Computed values

Q: What does r²SCAN + T-matrix and Boltzmann transport give for a vacancy on Si's site in 3C-silicon carbide [F-43m, No. 216] (q = +2, n<sub>def</sub> = 1 × 10²⁰ cm⁻³, no scattering by free carriers) (remark: this method missed its lab check on dopants that give free carriers; the defect's scattering is probably a little low; the change in the bonds probably reaches beyond the atoms calculated; rough, as its electronic state depends on the k-points; a lower structure may have been missed; this charge state may not be the stable one)?
A: The mean phonon relaxation rate due to defect scattering at 2 THz is 1.1 ns⁻¹, the mean phonon relaxation rate due to defect scattering at 3 THz is 6.2 ns⁻¹, the mean phonon relaxation rate due to defect scattering at 4 THz is 22 ns⁻¹, the mean phonon relaxation rate due to defect scattering at 6 THz is 130 ns⁻¹, the mean phonon relaxation rate due to defect scattering at 8 THz is 210 ns⁻¹ and the mean phonon relaxation rate due to defect scattering at 12 THz is 130 ns⁻¹.